Computed values

According to r²SCAN+rVV10, the reaction Co* + 2 Cl* + CH4(g) → Co vacancy + CoCl(CH3)(g) + HCl(g) at a top Co atom (originally bonded to 5 Cl) on CoCl₂ surface with (101̄4) orientation (1.49 nm^2 surface supercell) (remark: this method missed its lab check on which materials etch) has an overall reaction energy per atom removed of 4.80 eV.
At the RPBE//r²SCAN+rVV10 level, the reaction In* + 3 F* + HI(g) → In vacancy + InF2I(g) + HF(g) at a top In atom (originally bonded to 3 O and 3 F) on bixbyite-structure In₂O₃(111) fluorinated to 3.4 F per nm² (1.78 nm^2 surface supercell) (remark: r2SCAN+rVV10 missed its lab check on which materials etch) shows an overall reaction energy per atom removed of 2.89 eV.
At the r²SCAN+rVV10 level, the reaction Hf* + 4 F* + 2 Zn(C2H5)2(g) → Hf vacancy + HfF2(C2H5)2(g) + 2 ZnF(C2H5)(g) at a top Hf atom (originally bonded to 6 F) on non-crystalline HfF₄ (1.39 nm^2 surface supercell) (remark: this method missed its lab check on which materials etch; one site of one small amorphous model) shows an overall reaction energy per atom removed of 5.21 eV.
According to RPBE//r²SCAN+rVV10, the reaction Al* + 3 F* + Zn(C2H5)2(g) → AlF2(C2H5)(g) + ZnF(C2H5)(g) at the added Al atom (originally bonded to 5 F) on AlF₃/α-AlF₃(011̄2) with one AlF₃ unit added (1.92 nm^2 surface supercell) (remark: r2SCAN+rVV10 missed its lab check on which materials etch) has an overall reaction energy per atom removed of 2.28 eV.
At the RPBE//r²SCAN+rVV10 level, the reaction Al* + 3 F* + 3 Hhfac(g) → Al vacancy + Al(hfac)3(g) + 3 HF(g) at a top Al atom (originally bonded to 3 O and 3 F) on fluorinated α-Al2O3(0001), with 15.3 F per nm² (1.37 nm² cell) (remark: r2SCAN+rVV10 missed its lab check on which materials etch) shows an overall reaction energy per atom removed of 1.99 eV.
At the HSE06-D3(BJ)//r²SCAN+rVV10 level, the reaction Zr* + 4 F* + 4 SiCl4(g) → Zr vacancy + ZrCl4(g) + 4 SiFCl3(g) at a top Zr atom (originally bonded to already come out onto the surface, 6.4 Å from its site, and has 6 F) on surface-fluorinated monoclinic ZrO₂(1̄11) (F coverage: 18.0 atoms/nm²) (1.33 nm² cell of a rebuilt version of the surface) (remark: r2SCAN+rVV10 missed its lab check on which materials etch; the surface has many rebuilt forms, and lower ones may exist; the surface is metastable, as it has a lower form) shows an overall reaction energy per atom removed of 1.28 eV.
According to ωB97M-V//r²SCAN+rVV10, the reaction Sn* + 4 F* + CH3OH(g) → Sn vacancy + SnF3(OCH3)(g) + HF(g) at a top Sn atom (originally bonded to 6 F) on SnF₄ surface with (001) orientation (1.65 nm^2 surface supercell) (remark: r2SCAN+rVV10 missed its lab check on which materials etch) has an overall reaction energy per atom removed of 4.51 eV.
According to RPBE//r²SCAN+rVV10, the reaction Hf* + 4 Cl* + 2 C2H6(g) → Hf vacancy + HfCl2(C2H5)2(g) + 2 HCl(g) at a top Hf atom (originally bonded to 4 O and 3 Cl) on HfO₂(1̄11) (monoclinic, chlorinated surface, 9.2 Cl/nm²) (1.31 nm^2 surface supercell) (remark: r2SCAN+rVV10 missed its lab check on which materials etch; includes the strain of a crowded layer; may include a rearrangement of the surface) has an overall reaction energy per atom removed of 1.94 eV.
According to rev-vdW-DF2//r²SCAN+rVV10, the etch reaction YF3(s) + 2 pyridine(g) → YF3(py)2(g) (py = pyridine) of bulk YF₃ crystal (space group Pnma) (remark: only r2SCAN+rVV10 has a lab check's verdict) has an overall reaction energy per atom removed of 1.69 eV.
According to HSE06-D3(BJ)//r²SCAN+rVV10, the etch reaction LiF(s) + CH4(g) → Li(CH3)(g) + HF(g) of bulk LiF crystal (space group Fm-3m) (remark: only r2SCAN+rVV10 has a lab check's verdict) has an overall reaction energy per atom removed of 5.69 eV.
According to RPBE//r²SCAN+rVV10, the etch reaction Mo(s) + HCOOH(g) → Mo(HCOO)(g) + 0.5 H2(g) of bulk-phase Mo (space group Im-3m) (remark: only r2SCAN+rVV10 has a lab check's verdict) has an overall reaction energy per atom removed of 4.73 eV.
At the HSE06-D3(BJ)//r²SCAN+rVV10 level, the reaction Ga* + 3 F* + CH4(g) → Ga vacancy + GaF2(CH3)(g) + HF(g) at a top Ga atom (originally bonded to 6 F) on GaF3(01-12) at its sixfold site (2.01 nm² cell) (remark: r2SCAN+rVV10 missed its lab check on which materials etch) shows an overall reaction energy per atom removed of 4.56 eV.
According to HSE06-D3(BJ)//r²SCAN+rVV10, the reaction Zr* + 4 F* + 2 Ga(NMe2)3(g) → Zr vacancy + ZrF2(NMe2)2(g) + 2 GaF(NMe2)2(g) at a top Zr atom (originally bonded to 6 F) on beta-ZrF₄ (100) (1.54 nm^2 surface supercell) (remark: r2SCAN+rVV10 missed its lab check on which materials etch) has an overall reaction energy per atom removed of 3.92 eV.
According to HSE06-D3(BJ)//r²SCAN+rVV10, the reaction Ni* + 2 F* + Al(CH3)3(g) → Ni vacancy + NiF(CH3)(g) + AlF(CH3)2(g) at a top Ni atom (originally bonded to 5 F) on NiF₂ surface with (110) orientation (1.20 nm^2 surface supercell) (remark: r2SCAN+rVV10 missed its lab check on which materials etch) has an overall reaction energy per atom removed of 4.33 eV.
At the r²SCAN+rVV10 level, the etch reaction LaF3(s) + DME(g) → LaF3(DME)(g) (DME = 1,2-dimethoxyethane) of bulk LaF₃ crystal (space group P-3c1) shows an overall reaction energy per atom removed of 3.06 eV.
At the rev-vdW-DF2//r²SCAN+rVV10 level, the etch reaction SrF2(s) + Hacnac(g) → SrF(acnac)(g) + HF(g) (acnac = 4-iminopent-2-en-2-olate) of bulk SrF₂ crystal (space group Fm-3m) (remark: only r2SCAN+rVV10 has a lab check's verdict) shows an overall reaction energy per atom removed of 4.22 eV.